[PET-MAD-S 1.6 (machine-learned potential)] ScHfRuIn intermetallic [P4mm] (remark: doubtful: it relaxed to a cell whose proportions differ from the given one's by over 8%): formation energy per atom = -0.59 eV atom⁻¹
[DFT (PBEsol)] SrTaSb2 (strontium tantalum antimonide) [R-3m]: formation energy per atom = -0.33 eV atom⁻¹
[RPA@PBEsol] FeIn4 intermetallic [Im-3m] (remark: doubtful: it includes the strain energy of another functional's geometry): formation energy per atom = 0.08 eV atom⁻¹
[SevenNet-l3i5 (machine-learned potential)] PbZrO3 (lead zirconate) [Amm2]: formation energy per atom = -2.43 eV atom⁻¹
[mBEEF] UNi2Ge2 [I4/mmm]: formation energy per atom = -0.36 eV atom⁻¹
[DFT-LDA] Mg8 Se1 Te7 [Pmm2] (remark: doubtful: it includes the strain energy of another functional's geometry): formation energy per atom = -0.87 eV atom⁻¹
[r2SCAN+D3(BJ)] TiZnGa intermetallic [P63/mmc]: formation energy per atom = -0.41 eV atom⁻¹
[DFT (PBEsol)] Na2O (sodium oxide) [P63/mmc]: formation energy per atom = -1.06 eV atom⁻¹; vs measured: Na2O (anti-fluorite, Fm-3m): formation enthalpy = -99.4 kcal/mol (298 K)
[SevenNet-0 (machine-learned potential)] As2 Na6 O12 Sb1 Tl3 [I222]: formation energy per atom = -1.49 eV atom⁻¹
[DFT-LDA] Fe2 Ni1 Pt1 Sn4 Ta4 [I-4] (remark: doubtful: it includes the strain energy of another functional's geometry): formation energy per atom = -0.28 eV atom⁻¹
[WC] Sc5SnSe4 (scandium tin selenide) [I4/m] (remark: doubtful: it includes the strain energy of another functional's geometry): formation energy per atom = -1.51 eV atom⁻¹
[AM05] Cu3Ag2In intermetallic [C2] (remark: doubtful: it includes the strain energy of another functional's geometry): formation energy per atom = 0.04 eV atom⁻¹
[PET-OMat-S (machine-learned potential)] Ru2As2TeSe [P-1]: formation energy per atom = -0.40 eV atom⁻¹
[SevenNet-0 (machine-learned potential)] Ru5NiCu4 [P3m1]: formation energy per atom = 0.20 eV atom⁻¹
[TPSS] NaBaPbNbO6 [F-43m]: formation energy per atom = -2.07 eV atom⁻¹
[LAK] Ag3AsS4 (silver thioarsenate) [I-42m] (remark: doubtful: it includes the strain energy of another functional's geometry): formation energy per atom = -0.25 eV atom⁻¹
[r2SCAN meta-GGA] Sn6SiC [P3m1]: formation energy per atom = 0.50 eV atom⁻¹
[r2SCAN meta-GGA] SrCuSi2 (strontium copper silicide) [Cmcm]: formation energy per atom = -0.38 eV atom⁻¹
[r2SCAN meta-GGA] CaCu5-type LaNi5 [P6/mmm] (remark: doubtful: it includes the strain energy of another functional's geometry): formation energy per atom = -0.25 eV atom⁻¹; vs measured: formation enthalpy = -161.4 kJ/mol (298 K, Al solution calorimetry)
[optPBE-vdW] Cu2 S2 Se2 Ti1 Zn1 [Aem2] (remark: doubtful: it includes the strain energy of another functional's geometry): formation energy per atom = -0.67 eV atom⁻¹
[DFT (PBEsol)] S1 Sb4 Sc5 [Immm]: formation energy per atom = -1.14 eV atom⁻¹
[r2SCAN+rVV10] C2H4N2NiO4 [P21/c] (remark: not the ground state; doubtful: it includes the strain energy of another functional's geometry): formation energy per atom = -0.85 eV atom⁻¹
[DFT (PBEsol)] V4Co5Sb5 (vanadium cobalt antimonide) [I-4]: formation energy per atom = -0.31 eV atom⁻¹
[MACE-MPA-0 (machine-learned potential)] CaSnZn2O4 (calcium tin zinc oxide) [Pmm2]: formation energy per atom = -1.77 eV atom⁻¹
[SOGGA11] ZrW3Si2 (zirconium tungsten silicide) [Fmm2]: formation energy per atom = -0.16 eV atom⁻¹
[rSCAN] Hf3Pt4Ge4 (hafnium platinum germanide) [Immm] (remark: doubtful: it includes the strain energy of another functional's geometry): formation energy per atom = -0.76 eV atom⁻¹
[DFT (PBEsol)] As1 La2 Sb1 [Fd-3m]: formation energy per atom = -1.38 eV atom⁻¹
[DFT (PBEsol)] Cs4TiO4 (cesium orthotitanate) [C2/m]: formation energy per atom = -1.72 eV atom⁻¹
[DFT (PBEsol)] Nb3MoAl2C2 (niobium molybdenum aluminum carbide) [P3m1]: formation energy per atom = -0.50 eV atom⁻¹
[r2SCAN meta-GGA] Li2NbO3 (lithium niobium oxide) [Immm]: formation energy per atom = -2.61 eV atom⁻¹
[DFT (PBEsol)] Ga3VO7 (gallium vanadium oxide) [R3m]: formation energy per atom = -2.08 eV atom⁻¹
[r2SCAN+D3(BJ)] VSnPtS6 (vanadium tin platinum sulfide) [Cm]: formation energy per atom = -0.67 eV atom⁻¹